DFT results

r²SCAN predicts that Ag2Al2La (I4/mmm, tetragonal) (P = 3 GPa) has a unit-cell edge length a of 4.476 Å, a length of lattice vector c of 10.37 Å, a density ρ of 6.531 g cm⁻³, a mean nearest-neighbour distance of 2.735 Å, a d_min(Al–first shell) of 2.532 Å and a distance from aluminum to the furthest atom in its first coordination sphere of 2.602 Å.
PBEsol predicts that CrB-type YGe (Cmcm) has a volume of 22.0 Å³ per atom.
SevenNet-0 (machine-learned potential) gives Co3PtN (Pm-3m) (-2% biaxial strain in the (001) plane) a lowest zone-center optical phonon frequency (negative if imaginary) of 83.52 cm-1.
r²SCAN gives BeSe2Zn (R3m, rhombohedral) a unit-cell edge length a of 3.830 Å, a length of lattice vector c of 18.84 Å, a density ρ of 4.834 g cm⁻³, a mean nearest-neighbour distance of 2.290 Å and an average bond length from Se to its 4 closest atoms of 2.351 Å.
PET-OMat-S (machine-learned potential) predicts that Y4PdZn2Al (R-3m) has a volume of 22.7 Å³ per atom.
PBEsol gives Ba2Ag5BiS6 (C2/m) a ΔEf of -0.76 eV/atom.
PBEsol+DMFT predicts that Co4Cu2Ni3Pt3 (I4/mmm, tetragonal) has a calculated band gap Eg of 0.00 eV.
PBEsol predicts that AlAuPd2 (P4/mmm, tetragonal) has a B0 of 179 GPa.
r²SCAN gives Ca4Co (Pm-3m) a volume of 33.9 Å³ per atom.
rVV10 predicts that TiMoS2Te2 (P3m1) (remark: without LO-TO splitting) has a maximum zone-center phonon frequency (no LO-TO splitting) of 374 cm-1.
PBEsol gives TiMn2Ga (Fm-3m) (+2.4% biaxial strain in the (001) plane) (remark: doubtful) a lowest zone-center optical phonon frequency (negative if imaginary) of 200.9 cm-1.
MACE-MPA-0 (machine-learned potential) predicts that Cd2HgO6Zn3 (P3m1, trigonal) has a ΔEf of -1.17 eV/atom.